Simulation summary

compound  case  functional  remark  net growth per cycle of rhodium at a deposition temperature of 200 °C [atoms/nm²]  net growth per cycle of rhodium at a deposition temperature of 300 °C [atoms/nm²]  net growth per cycle of rhodium at a deposition temperature of 400 °C [atoms/nm²]
Rh(C2H4)2(acac)/(CH3)2NNH2 thermal ALD process for Rh on Rh(111)  doses: 10 Pa for 2 s then 100 Pa for 10 s, with 5 s purges, acac: acetylacetonate  a mean-field microkinetic model on optB88-vdW//rev-vdW-DF2 (worse than guessing on published processes)  this model missed its lab check; the model has no sink for the precursor's carbon, so any that stays limits growth; self-limited growth, with solid C favoured  2.3  3.8  4.6